ordered Ta0.5Nb2.5CN2 [#12] (biaxial ε_∥ = -1.6%, (010) plane) was studied in r2SCAN, where its density of states within about 0.4 eV of the Fermi energy equals 0.331 states/eV per atom, its energy difference ΔE with respect to the unstrained lattice equals 10.86 meV per atom and its average in-plane stress (tensile positive) equals -9.940 GPa.